Calculated properties

distorted form of the adsorbate-free c-TaN(100) surface, surface Ta atom (bonded to 5 N, and to C of the adsorbate; 0.6 Å below the adsorbate-free surface's top heavy atom; one of 2 alike) beside intact adsorbed benzene, areal coverage of 0.65 per square nanometer by PBEsol ΔSCF on r2SCAN+rVV10 geometries (remark: its lab check passed, but had no case like this; the thin slab distorts; the surface is metastable, as it has a lower form; the slab is probably too thin, so it may be 0.4 eV off; its calibration, in a metal, may not carry over) → binding energy of the Ta 4f7/2 photoemission line (zero at the Fermi level, calibrated using one measured line) 23.62 eV
Ta(110) (clean surface), surface Ta atom (bonded to H and 10 Ta, and to C and Pt of the adsorbate; level with the adsorbate-free surface's top heavy atom) beside reacted Pt(MeCp)Me3 (split into C8H13Pt (on Ta) and CH3 (on Ta)), areal coverage of 0.81 per square nanometer by RPBE ΔSCF on r2SCAN+rVV10 geometries (remark: its lab check passed, but had no case like this; other products may be lower) → binding energy of the Ta 4f7/2 photoemission line (zero at the Fermi level, calibrated using one measured line) 21.94 eV, Ta 4f7/2 core-level shift with respect to the substrate line 0.38 eV